At the r2SCAN+rVV10 level, a freestanding (100)-oriented brookite (Pbca) TiO2 film 6 cation layers thick (indexing cell 9.2 Å × 5.4 Å × 5.1 Å, NH3 uptake of 1 per 28 Å² per side) (remark: not checked against measurements) shows a surface stress f along the 5.12 Å cell axis (f > 0 for tension) of -3.51 N/m, a surface stress in the in-plane direction orthogonal to the 5.12 Å edge of the surface cell (positive values tensile) of -1.72 N/m and an unsigned shear surface stress along the cell's 5.12 Å side of 0.00 N/m.
At the HSE level, the Te_O defect in monoclinic ZrO2 [No. 14] (4-fold Zr-coordinated O site, mean distance 2.21 Å, total magnetic moment 1 μB for q = +3 and 0 μB for q = +2, metastable configuration for q = +2) (remark: it has rearranged away from the named sites; one charge is never the lowest (negative U); the host also self-traps holes; such energies were too low in their lab check) shows a photon energy of vertical emission on hole capture at charge +2, if radiative of 1.31 eV and a vertical optical transition energy for hole ionization at q = +3 of 3.75 eV.
At the TASK on r2SCAN geometries level, InAs (F-43m) with Be on 3.7% of the In sites (6.6×10²⁰ cm⁻³) (periodic array of neutral dopants, at the undoped r2SCAN+rVV10 lattice, no spin-orbit coupling) (remark: the same calculation in HSE06 missed its lab check) shows a computed ΔE_g (undoped host, same hole density, jellium background) of 0.014 eV, an upward shift of the absorption onset energy (pristine host, same hole density, uniform neutralising background) of 0.416 eV, an optical effective mass of the undoped host with the same number of holes in a jellium background of 0.467 m0 and an unscreened plasma energy E_p of the host crystal with the same hole density compensated by jellium instead of dopant ions of 1.39 eV.
According to r²SCAN, an O atom (bonded to 2 In and 1 Ga; 3.89 Å from the defect) at an O vacancy (charge +2; the missing O was bonded to 1 In, 1 Ga and 2 Zn; nearest metals Zn at 2.1 Å, In at 2.5 Å, Ga at 2.6 Å, Zn at 2.7 Å and Zn at 3.5 Å) in amorphous In-Ga-Zn oxide (In:Ga:Zn = 4:2:3) (remark: such values missed their lab check; a learned potential made the glass; includes a lasting rearrangement of the glass) has a ¹⁷O quadrupolar coupling constant C_Q of 4.03 MHz and an asymmetry η_Q of the quadrupole coupling tensor of 0.82.
According to HSE06 ΔSCF, a Ge atom (bonded to 4 O at 1.75 to 1.76 Å; 4.2 Å into the amorphous GeO2 from the interface) in a stack of nitrided GeO2/Ge(001) (remark: atoms' shifts narrowly missed their lab check; one small model of the interface; includes this model's interface dipole) has a Ge 2p binding energy shift relative to the average inside the Ge layer of 2.51 eV.
At the PBE0-D3(BJ) level, gaseous Mg(guan)2 (guan: N,N'-diisopropyl-2-dimethylamidoguanidinato) shows a molecular dipole of 0.12 D, a HOMO eigenvalue of -5.59 eV, a computed H-L gap of 5.34 eV, a ZPE of 1523.1 kJ/mol, a S⦵(298 K) of 825 J/(mol K) and a harmonic wavenumber of the strongest infrared band of 1528 cm-1.
According to PBE0-D3(BJ), the gas-phase reaction Y(OEt)3 + NH3 → Y(NH2)(OEt)2 + EtOH (remark: not checked against measurements; the saddle lies below the separated products; the reactants first form a complex; the barrier from the reactants' complex may be much higher) has a one-step activation enthalpy at 298 K relative to the separated reactants of -32.7 kJ/mol and an entropy change from separated reactants to the transition state of one step (298 K, 1 bar) of -173 J/(mol K).
According to HSE06 ΔSCF on r2SCAN+rVV10 geometries, a C atom (bonded to 3 H and Si; one of 3 alike) of gaseous chlorotrimethylsilane (SiMe3Cl) (in the isolated-molecule limit) has a C 1s binding energy (referenced to the vacuum level, calibrated to one measured line) of 290.17 eV and a C 1s CLS relative to C coordinated to 4 H in an isolated CH4 molecule of -0.67 eV.
At the ωB97M-V//ωB97X-D3(BJ) level, the gas-phase dissociation AlCl2(SMe)⁺ → AlCl2⁺ + SMe (remark: not checked against measurements) shows a dissociation energy D_0 of 2.24 eV.
At the r²SCAN level, a Zn atom (bonded to 4 O; 2.55 Å from the defect) at interstitial H (charge +1; as a hydroxyl; nearest metals Zn at 2.3 Å, Zn at 2.6 Å, In at 2.6 Å, In at 2.6 Å and Ga at 2.8 Å) in amorphous InGaZnO_x (In/Ga/Zn molar ratio 5/1/3) (remark: not checked against measurements; a learned potential made the glass; without the cell's charged background, about 0.2 eV higher per unit of positive charge; with the core hole its sign may differ) shows an initial-state Zn 1s core-level binding energy shift relative to the Zn average in the defect-free film of -0.01 eV and an initial-state chemical shift of the Zn 1s XPS binding energy from the same atom's defect-free value of -0.04 eV.
According to HSE06//r2SCAN+rVV10, a rearranged variant of OH/a-InGaZnO4 after 5.2 Br-for-OH substitutions per nm² (A = 1.16 nm² per surface cell) (remark: a rebuilt layer, which a real surface needn't reach; one patch of a glass that a learned potential made) has a HOMO level of the slab's upper half relative to vacuum of -7.77 eV and an E_LUMO − E_vac for the upper half of the slab of -4.85 eV.
At the rev-vdW-DF2 level, a stack of α-In2Se3 (fourfold side up), α-In2Se3 (fourfold side down) and α-In2Se3 (fourfold side down) (bottom to top) in AcBbA BcCaB CaAbC stacking (sites labeled bottom to top, uppercase for anions and lowercase for cations) (remark: not checked against measurements; rough, as the gap is nearly or fully closed) shows a vacuum-aligned VBM (upper-side vacuum) of -6.479 eV and a vacuum-aligned CBM (top-side vacuum reference) of -6.561 eV.
At the ωB97M-V//ωB97X-D3(BJ) level, the gas-phase dissociation SiCl3(OMe) → SiCl2(OMe) + Cl (remark: not checked against measurements) shows a BDE(0 K) of 4.89 eV.
According to r2SCAN+rVV10, tetrakis(dimethylamido)hafnium adsorbed on a full inhibitor layer of butylphosphonic acid (bound by BuPO3H2 → PC4H10O3* + ½ H2; 5.9 per nm²), less one molecule per cell, on clean Mo(110) surface (slab cell with a surface area of 1.54 nm²) (remark: the reference layer relaxed to a lower form) has a shortest H···H distance between the molecule and an inhibitor of 2.23 Å, a Hf height of the precursor above the pristine layer's top heavy atom of 3.2 Å and a Q_Bader(adsorbate) of 0.01 e.
At the r²SCAN level, Co_i in a-SiCN:H ([H] = 39 at.%) (charge state q = +1, lowest-energy site per supercell, averaged over supercells) (remark: the glass is a bond-switching model) shows a Bader charge of Co of 0.65 e and a net spin moment of 2 μ_B.
At the RPBE//r2SCAN+rVV10 level, the reaction S(g) → S(surface) on initially bare NiAl(110), after adsorbing 8.7 S per nm² (0.92 nm² cell) (remark: r2SCAN+rVV10 missed its lab check; a rebuilt layer, which a real surface needn't reach) shows a mean energy of reaction for building up this coverage from zero of -3.96 eV.
At the harmonic transition-state theory on r2SCAN+rVV10//rev-vdW-DF2 level, the reaction Al(C2H5)(Cp)* → Al(C2H5)* + (Cp)* on Al-terminated Al3Ti(110) (remark: the same calculation in rev-vdW-DF2 missed its lab check on barriers; the saddle has no imaginary mode on a rigid slab) shows a log10 of the forward rate constant in s⁻¹ at 200 °C of 10.2, a log10 of the forward rate constant in s⁻¹ at 300 °C of 10.6, a log10 of the forward rate constant in s⁻¹ at 400 °C of 10.9 and a log10 k_b (s⁻¹ per site, unit coverages) at 300 °C of 9.0.
At the CCSD(T)//PBE0-D3(BJ) level, the gas-phase reaction SnCl3(NEt2) → SnCl3 + NEt2 (remark: not checked against measurements) shows a BDE_298 of 259.6 kJ/mol.
According to RPBE on r2SCAN geometries, Ru on Nb's site in Nb2N [P-31m] (rich limits set by the pure elements or spontaneous vacancies, ignoring other compounds) (remark: not checked against measurements) has a dissolution energy of Ru from bulk Ru (Nb-rich) of 2.02 eV and a dissolution energy of Ru from bulk Ru (N-rich) of 0.80 eV.
According to optB88-vdW//rev-vdW-DF2, Si-terminated HfSi(210) (lattice constants b < c < a) with adsorbed SiBr4 (remark: the same calculation in rev-vdW-DF2 missed its lab check) has an adsorbate binding energy (negative = attractive) of -1.00 eV and a ΔE_f (vs. HBr(g), SiH4(g), H2(g)) of -4.09 eV.
According to PBE0-D3(BJ)//ωB97X-D3(BJ), the gas-phase TaCl5···SiH(CH3)3 adduct formed prior to ligand exchange to TaHCl4 and SiCl(CH3)3 (spin multiplicity 1) (remark: not checked against measurements) has a 298 K enthalpy referenced to the isolated reactants of -49.2 kJ/mol.
At the optB88-vdW//rev-vdW-DF2 level, CoCp(CO)2 adsorbed on Co/Si-terminated CoSi2(110) (remark: the same calculation in rev-vdW-DF2 missed its lab check on binding energies) shows a Gibbs adsorption energy within the harmonic approximation at 200 °C and 10 Pa of -0.43 eV, a Gibbs adsorption energy within the harmonic approximation at 300 °C and 10 Pa of -0.14 eV and a Gibbs adsorption energy within the harmonic approximation at 400 °C and 10 Pa of 0.14 eV.
At the ωB97M-V//ωB97X-D3(BJ) level, the gas-phase dissociative ionization e⁻ + MoCl6 → MoCl5⁺ + Cl + 2 e⁻ (remark: not checked against measurements) shows a thermochemical reaction threshold ΔE(0 K) of 10.39 eV.
According to r2SCAN on r2SCAN+rVV10 geometries, a surface Hf atom (bonded to 4 O, and to O of the adsorbate; 0.8 Å below the adsorbate-free surface's top heavy atom) beside intact adsorbed acetylacetone (enol) on bare (001) surface of monoclinic HfO2 (surface coverage 0.95 nm⁻²) (remark: the surface is metastable, as it has a lower form; at best metastable, as a reacted form is lower; a bond of the surface opens) has a net Bader charge of the hafnium atom in the ground state of 2.55 e and a Bader charge on core-ionised Hf, counting the hole's positive charge of 2.69 e.